Computed values

Within r2SCAN+rVV10, the reaction Ge2H6(g) → Ge2H5* + H* (dissociative adsorption) at two neighbouring rebonded atoms at a step's foot (bare Si and bare Si) on otherwise H-terminated Si(001)-(2×1) with rebonded SB steps (surface supercell of 4.73 nm²) (remark: the saddle may be that of another motion) is found to have a zero-point energy correction to the activation energy from the adsorbed state of -0.01 eV and a ΔE_ZPE of the TS with respect to the separated reactants of -0.02 eV.

Within r2SCAN+rVV10, the ligand transfer F* + HCl → Cl* + HF, which hands Cl to a top Si atom (originally bonded to 3 O and 1 F) on amorphous SiO2 with 4.1 F per nm² (1.45 nm² cell) (remark: one patch of a glass that a learned potential made) is found to have a zero-point correction to the activation barrier from the adsorbed state of -0.05 eV, a ZPVE correction to the saddle-point energy relative to isolated reactants of -0.01 eV, a ΔZPE of adsorption before reaction of 0.04 eV and a ZPE(separated products) − ZPE(separated reactants) of 0.03 eV.

The reaction Ge-H* + TiCl4 → Ge-TiCl3* + HCl (ligand exchange on a hydrogen-ended surface) on H-saturated Ge(100)-(2×1) dimer surface, one H per dimer atom (surface supercell of 1.28 nm²) was studied in r2SCAN+rVV10, where its zero-point energy correction to the activation energy from the adsorbed state equals -0.08 eV, its ΔE_ZPE of the TS with respect to the separated reactants equals -0.06 eV, its zero-point correction to E_ads before reaction equals 0.01 eV and its ZPE contribution to the overall reaction energy, with reactants and products both at infinite separation equals -0.04 eV.

The reaction Cl* + H* → HCl(g) (recombinative desorption) at two neighbouring top atoms (Si-Cl and Ge-H) on otherwise H-terminated Si(111) (surface supercell of 1.15 nm²) was studied in r2SCAN+rVV10 (remark: the saddle may be that of another motion), where its zero-point correction to the activation barrier equals -0.04 eV.

The etch step CH2F2(g) → CH2F (on 1 Hf and 1 O) + F (on 2 Hf) (CH2F2 breaking its C-F bond) on bare monoclinic HfO2(001) (1.06 nm² cell) was studied in r2SCAN+rVV10 (remark: the surface is metastable, as it has a lower form), where its zero-point correction to the activation barrier from the adsorbed state equals -0.08 eV, its ZPVE correction to the saddle-point energy relative to isolated reactants equals -0.05 eV, its ΔZPE of adsorption before reaction equals 0.04 eV and its ZPE correction to the reaction energy (separated reactants → product) equals 0.04 eV.

Within r2SCAN+rVV10, the ligand transfer F* + AlCl(CH3)2 → Cl* + AlF(CH3)2, which hands Cl to a top Al atom (originally bonded to 3 O and 3 F; already with 1 Cl in place of as many F) on surface-fluorinated α-Al2O3(0001), 15.3 F nm⁻² (cell area 1.37 nm²) is found to have a zero-point correction to the activation barrier from the adsorbed state of 0.01 eV, a ZPVE correction to the saddle-point energy relative to isolated reactants of 0.05 eV and a ΔZPE of adsorption before reaction of 0.03 eV.